{"formula": "Ti2Pt2Zn", "sg": "P4/mbm", "xc": "DFT (r2SCAN)", "plasma frequency [eV]": 3.83, "rms Fermi velocity [×10⁵ m/s]": 4.74, "resistivity times mean free path [×10⁻¹⁶ Ω m²]": 17.0, "lowest plasma frequency [eV]": 2.57, "highest plasma frequency [eV]": 5.54, "resistivity times mean free path along best axis [×10⁻¹⁶ Ω m²]": 8.99}